DFT results

At the DFT-r2SCAN level, orthorhombic V<sub>3</sub>GaC [#63] shows a cell volume per atom of 12.0 Å^3/atom.